Simulation summary

VFr₃OF₅ (space group I4mm) | r²SCAN+U shifted to the HSE06 gap | onset of direct absorption at 1 per μm: 6.47 eV | calculated onset above band gap: 2.36 eV | onset of direct absorption at 10 per μm: 6.55 eV | direct absorption at 589 nm: 0.00 per μm | efficiency of an ideal solar cell 0.5 μm thick by direct absorption: 0.0 %